DFT results

Calculations on orthorhombic ZnCo2Hf2 (space group Immm) with HSE06 hybrid DFT yield a density of states within about 0.2 eV of the Fermi level of 0.553 states/eV per atom.
Calculations on monoclinic Zn7S3TeSe3 (space group Cm) with DFT (PBEsol) yield a hole mass (harmonic mean over directions) of 0.287 m_e and an energy of mixing from Zn7S3Te4 and Zn7S3Se4 in the Imm2 structure of 5.134 meV/atom.
Calculations on rhombohedral ZnCaAsH(11-20) surface (space group R-3m) (4.1 Å slab) with HISS yield an electron affinity of 2.27 eV.
Calculations on the (11-20) surface of Ta2NbWC3 (space group R3m) (6.2 Å film) with PET-MAD-S 1.6 (machine-learned potential) yield a surface energy of 3.49 J/m2.